Ta3Ti4 in I4/mmm
functional: r2SCAN meta-GGA
remark: doubtful: it relaxed to a cell whose proportions differ from the given one's by over 8%
K0: 141 GPa

Fe6InGe in P4/mmm, strained +1.5% in shear between [110] and [001]
functional: r2SCAN meta-GGA
DOS near EF (about ±0.2 eV): 0.432 states/eV per atom
degree of spin polarisation around EF: 1.54 %
max. atomic spin moment ms: 2.642 μ_B

Rb2AuCuTe2 in C2/m
functional: r2SCAN meta-GGA
average electron effective mass: 0.34 m_0

Rh5Co in Cmmm
functional: r2SCAN meta-GGA
magnetic moment: 0.6 μ_B/atom

Sc4RhCu2Pb in R-3m
functional: r2SCAN meta-GGA
theoretical density: 6.822 g/cm³
average distance from each atom to its closest neighbor: 2.729 angstrom
length of lattice vector a: 4.716 angstrom
unit cell dimension c: 23.40 angstrom
Pb-site bond length averaged over the 14 nearest neighbours: 3.171 angstrom

Ni3Sn in P63/mmc
functional: DFT (PBEsol)
DOS near EF (about ±0.2 eV): 0.590 states/eV per atom

anatase TiO2 in I41/amd, +2.25% shear strain between [001] and [110]
functional: DFT (PBEsol)
average electron effective mass: 0.56 m_0
experiment: unstrained TiO2 (anatase, I41/amd): electron mass 1 m_e (smallest effective mass, slightly oxygen-deficient)

ZrSe2O6 in P-3m1, under biaxial strain of +3% in the (0001) plane
functional: DFT-LDA
computed Eg^dir: 3.824 eV

MnFe3Ni12 in P4/mmm, +1% strain applied along the [110] axis
functional: TM
DOS near EF (about ±0.4 eV): 0.715 states/eV per atom
degree of spin polarisation around EF: -49.00 %
max. atomic spin moment ms: 3.355 μ_B

Ti2CoAl5 in P4/mmm, at 1.5 GPa
functional: r2SCAN meta-GGA
DOS near EF (about ±0.2 eV): 0.457 states/eV per atom
degree of spin polarisation around EF: -29.94 %
max. atomic spin moment ms: 1.416 μ_B

TiVWCo9 in R3m
functional: mBEEF
remark: doubtful: it includes the strain energy of another functional's geometry
formation enthalpy: -0.1 eV/atom

Rh5Pd in P-3m1
functional: DFT (PBEsol)
DOS near EF (about ±0.2 eV): 1.411 states/eV per atom

CrZn in P4/mmm
functional: DFT (PBEsol)
remark: not the ground state; doubtful
theoretical density: 8.040 g/cm³
average distance from each atom to its closest neighbor: 2.446 angstrom
length of lattice vector a: 2.446 angstrom
unit cell dimension c: 4.050 angstrom
Cr-site bond length averaged over the 12 nearest neighbours: 2.591 angstrom

FeTe in Cmcm
functional: DFT (PBEsol)
magnetic moment: 0.0 μ_B/atom

ScRhH6 in R-3m
functional: RPA@r²SCAN
formation enthalpy: -0.2 eV/atom

Rb3ScF6 in Fm-3m
functional: r2SCAN meta-GGA
atomic volume: 20 A^3/atom

Sr2CdAsSb in Cmc21
functional: PBEsol+D3(BJ)
computed band gap: 0.4 eV

Ti2CrCN2 in Fmm2, at 4 gigapascals
functional: PBEsol+DMFT
largest screened d-shell local moment in the paramagnetic phase: 2.319 μ_B
instantaneous d-shell moment (maximum over sites): 2.746 μ_B

Ta4ZnSnC2 in P-6m2
functional: vdW-DF
DOS near EF (about ±0.2 eV): 0.513 states/eV per atom

C6H8As2 in P21/c, at 8 gigapascals
functional: r2SCAN meta-GGA
hole conductivity effective mass (directional harmonic mean): 0.318 m_0

Cd2GeSe4 in C2
functional: PET-OMAD-S (machine-learned potential)
atomic volume: 26 A^3/atom

BaSrTi2O6 in P4/mmm, +1.6% biaxial strain in the (001) plane
functional: r2SCAN meta-GGA
total energy per atom referenced to zero strain: 6.571 meV atom⁻¹
average in-plane stress (tensile positive): 5.459 GPa

GdNiIn2 in Cmcm
functional: DFT (PBEsol)
magnetic moment: 1.8 μ_B/atom

MnCo4Al2Cd in Pmmm
functional: HSE06 hybrid DFT
remark: doubtful: the cell isn't fully relaxed
magnetic moment: 1.3 μ_B/atom